DFT results

- bixbyite In2O3, (Ge_{In}–N_{O}) defect complex, charge +1, spin 1/2, on the In site with 6 O at a mean 2.18 Å, about C1 symmetry, nucleus: In with 5 O at 2.10 to 2.26 Å and 1 N at 2.50 Å, 2.5 Å from the atom with the most spin: HSE06 (remark: this charge is never the stable one; the isotropic part lacks core polarization) isotropic ¹¹⁵In hyperfine coupling a -196 MHz, axial ¹¹⁵In hyperfine coupling b (A∥ = a + 2b) 12.8 MHz
- InGaZnO4 (space group P2/m), (v_{O}–v_{Zn}) defect complex, Ga and Zn ordered in rows, charge +1, spin 1/2, on the O site with 2 Ga and 2 Zn at a mean 1.99 Å, about C1 symmetry, nucleus: In with 6 O at 2.12 to 2.23 Å, 2.22 Å from the atom with the most spin: HSE06 (remark: the isotropic part lacks core polarization) isotropic ¹¹⁵In hyperfine coupling a -205 MHz, axial ¹¹⁵In hyperfine coupling b (A∥ = a + 2b) 2.75 MHz